Formula  Method  Remark  Result
conversion of adsorbed CH₃C(CH₂)CH₂ and adsorbed oxygen into adsorbed CH₃C(CH)CH₂ and adsorbed OH on Mo(110)  harmonic transition-state theory on optB88-vdW//rev-vdW-DF2  the same calculation in rev-vdW-DF2 missed its lab check on barriers  log10 of the forward rate coefficient in s⁻¹ per surface site at 200 °C, for unit coverages of the reactants -1.1; log10 of the forward rate coefficient in s⁻¹ per surface site at 300 °C, for unit coverages of the reactants 1.4; log10 of the forward rate coefficient in s⁻¹ per surface site at 400 °C, for unit coverages of the reactants 3.1; common logarithm of the rate constant of the back reaction in s⁻¹ per site, at 300 °C and unit coverages 7.8
decomposition of adsorbed RuO₃(OH) to adsorbed RuO₃ and adsorbed OH on the Ru(0001) surface  harmonic transition-state theory on RPBE//rev-vdW-DF2  -  log10 of the forward rate constant in s⁻¹ at 200 °C 13.0; log10 of the forward rate constant in s⁻¹ at 300 °C 13.1; log10 of the forward rate constant in s⁻¹ at 400 °C 13.1; common logarithm of the rate constant of the back reaction in s⁻¹ per site, at 300 °C and unit coverages 6.3